Computed values

TiTa<sub>2</sub>C<sub>3</sub> (P4/nmm, no. 129) by r2SCAN => density 11.40 g/cm³, mean distance to the nearest neighbour 2.169 Å, lattice constant a 3.134 Å, lattice constant c 13.22 Å, mean distance from the Ti site to its 6 nearest neighbours 2.198 Å
CsS (P-6m2, no. 187) by HSE06 => density 3.391 g/cm³, mean distance to the nearest neighbour 2.845 Å, lattice constant a 5.582 Å, lattice constant c 5.987 Å, mean distance from the Cs site to its 6 nearest neighbours 3.576 Å [lab value: CsS (Immm): density = 3.83 g/cm³]
Cd2HgS3 (P63mc) by r2SCAN => density 5.635 g/cm³, mean distance to the nearest neighbour 2.550 Å, lattice constant a 4.176 Å, lattice constant c 20.36 Å, mean distance from the Hg site to its 4 nearest neighbours 2.564 Å
LaAgSSe (R-3m) by r2SCAN => density 5.797 g/cm³, mean distance to the nearest neighbour 2.763 Å, lattice constant a 4.597 Å, lattice constant c 33.60 Å, mean distance from the La site to its 7 nearest neighbours 3.009 Å
AlLi<sub>2</sub>CaS<sub>4</sub> (I-42m, no. 121) by r2SCAN => density 2.214 g/cm³, mean distance to the nearest neighbour 2.373 Å, lattice constant a 6.487 Å, lattice constant c 7.457 Å, mean distance from the Li site to its 4 nearest neighbours 2.424 Å
In<sub>4</sub>ZnP<sub>4</sub>Se (R3m, no. 160) by r2SCAN => density 4.782 g/cm³, mean distance to the nearest neighbour 2.497 Å, lattice constant a 4.154 Å, lattice constant c 50.71 Å, mean distance from the Zn site to its 4 nearest neighbours 2.490 Å
SrGa2P2 (P63/mmc) by r2SCAN => density 4.293 g/cm³, mean distance to the nearest neighbour 2.568 Å, lattice constant a 3.908 Å, lattice constant c 16.90 Å, mean distance from the Ga site to its 4 nearest neighbours 2.448 Å
TiTaGe (I4/mmm, no. 139) by r2SCAN => density 10.33 g/cm³, mean distance to the nearest neighbour 2.642 Å, lattice constant a 3.654 Å, lattice constant c 14.52 Å, mean distance from the Ta site to its 5 nearest neighbours 2.679 Å